DFT results

1. O-site-doped ZnO (P63mc, [Br]/([Br]+[O]) = 2.78%, N_Br = 1.2×10²¹ cm⁻³), periodic array of neutral dopants, at the undoped r2SCAN lattice, site symmetry 3m: r2SCAN (remark: not checked against measurements) mean nearest-neighbour distance of bromine 2.453 angstrom, shortest Br nearest-neighbor distance 2.438 angstrom, maximum nearest-neighbour distance of Br 2.499 angstrom, Br off-center displacement 0.08 angstrom, average nearest-neighbor distance of the replaced atom in the undoped crystal 1.973 angstrom
2. 2H-MoSe2 (P63/mmc) with Br on 6.25% of the Se sites (2.0×10²¹ cm⁻³), bulk layered crystal, periodic array of neutral dopants, at the undoped r2SCAN+rVV10 lattice, site symmetry 3m: r²SCAN+rVV10 (remark: not checked against measurements) mean nearest-neighbour distance of bromine 2.640 angstrom, Br off-center displacement 0.11 angstrom, average nearest-neighbor distance of the replaced atom in the undoped crystal 2.530 angstrom